GaInSe4Tl2 [I-42m, no. 121] by HSE06@PBE => computed band gap Eg 1.16 eV
elemental bismuth (Bi) [Im-3m, no. 229] by DFT (LDA) (remark: doubtful) => relative total energy (Cmce phase taken as zero) 50.01 meV atom⁻¹
Si4W3Zr [Pmm2, no. 25] by DFT (r2SCAN) (remark: doubtful: it includes the strain energy of another functional's geometry) => ΔHf -0.07 eV/atom
CdSnGe2O4 [I4mm] by DFT (LDA) => V/N 14.8 Å3/atom